First-principles data

Crystal, Space group, Theory, ΔH_mix relative to ZrTiO4 (Pc) and ZrHfO4 (Pc) [meV per atom]
Zr2HfTiO8, P1, LDA, 11.95